Simulation summary

Task: estimate the DFT (LDA) result for an arsenic substitutional on sulfur (site 4 of 4) in RbS2Sb (P-1) (on 1 of 16 sublattice sites).
Answer: computed HOMO-LUMO energy gap ΔEHL 0.185 eV

Q: What does DFT-HSE06 give for FeSn2Y6(10-10) surface (P-62m) (film thickness 13.9 Å)?
A: The magnetization M is 0.1 μB/atom.

Task: estimate the rev-vdW-DF2 result for a neutral vacancy on the germanium sublattice (next to 8 Ni) in CoGe4Ni6 (P3m1) (33-site supercell).
Answer: mean density of states in a window of roughly ±0.4 eV centred on EF 0.647 states/eV per atom

Task: estimate the r2SCAN+D3(BJ) result for an atomically thin sheet of NbSe4Sn (C2/m) (N = 2 layers) (remark: doubtful).
Answer: workfunction 5.5 eV

Q: What does r2SCAN+SOC give for a neutral In vacancy in PdAu2In (I-4m2) (32-atom cell, from the pure elements) (remark: doubtful: it includes the strain energy of another functional's geometry)?
A: The formation enthalpy is 1.5 eV.

Q: What does DFT (LDA) give for Mg2SeTe(110) surface (P4/mmm) (film thickness 14.3 Å)?
A: The ionization potential (IP) is 5.3 eV.

Q: What does vdW-DF-cx give for a neutral Ru vacancy in Ba2RuN2 (I4/mmm) (25-atom cell)?
A: The computed HOMO-LUMO energy gap ΔEHL is 0.000 eV.

Task: estimate the DFT (LDA) result for Cd2P4SiSn(100) surface (I-4) (film thickness 5.8 Å).
Answer: computed smallest direct gap 1.042 eV

Task: estimate the DFT-r2SCAN result for a neutral sulfur-on-selenium antisite (site 3 of 3) in Nb2SSe3 (P-6m2) (36-atom cell, chemical potentials of the pure elements) (remark: doubtful: it includes the strain energy of another functional's geometry).
Answer: formation enthalpy -0.4 eV

Q: What does rVV10 give for an atomically thin sheet of Ga5InS2Te4 (Cm) (N = 3 layers)?
A: The computed smallest direct gap is 0.759 eV.

Task: estimate the r2SCAN+rVV10 result for Al5Ge (Cmmm).
Answer: mean density of states in a window of roughly ±0.4 eV centred on EF 0.382 states/eV per atom

Task: estimate the PET-OMat-S (machine-learned potential) result for CdSnTe4Zn2 (I-4).
Answer: E_f -0.3 eV/atom